{"compound": "SiH* → H* + Si* on Mo(110)", "method": "RPBE//rev-vdW-DF2", "E_a from the adsorbed reactant [eV]": 0.41}